Q: What does r2SCAN+rVV10 give for Ba₃SnSi₃Se (space group Pnma, #62)?
A: The heat of formation is -0.9 eV atom⁻¹.

Q: What does HSE06 give for Na₃Er₄CuPd₂₄O₃₂ (space group Imm2, #44)?
A: The heat of formation is -1.1 eV atom⁻¹.

Task: estimate the r2SCAN+rVV10 result for SrZnSbF (space group P4/nmm, #129).
Answer: heat of formation -2.0 eV atom⁻¹

Q: What does HSE06 give for W₉TeO₃₀ (space group P2₁/m, #11)?
A: The heat of formation is -2.0 eV atom⁻¹.